Crystal & Symmetry & System & Functional & Electron work function [eV] \\
\hline
orthorhombic WP$_2$(0 1 0) & Cmc2$_1$, No. 36 & 22.3 Å film & AM05 & 4.86 \\